We ran r²SCAN on Mn2InCr3Se8 (No. 166) and found that its size of the In NMR quadrupolar coupling C_Q is 41.7 MHz, its frequency of the uppermost In NQR line is 6.95 MHz, its electric field gradient (EFG) V_zz at chromium nuclei is 1.16 ×10²¹ V/m², its electric field gradient asymmetry η at the chromium nucleus is 0.34, its size of the Cr NMR quadrupolar coupling C_Q is 4.19 MHz and its frequency of the uppermost Cr NQR line is 2.14 MHz.